formula	space group	method	plasma frequency [eV]	root-mean-square Fermi velocity [×10⁵ m/s]	ρλ [×10⁻¹⁶ Ω m²]	smallest intraband plasma frequency [eV]	plasma frequency along the direction where it is highest [eV]	product of bulk resistivity and mean free path (ρ0λ) along the optimal axis [×10⁻¹⁶ Ω m²]
Ag3TeS3	P21/m	r²SCAN	2.30	4.16	44.9	0.59	3.78	18.1
orthorhombic Pt14AuIn	Amm2, no. 38	r²SCAN	4.63	3.05	8.07	2.74	5.47	6.13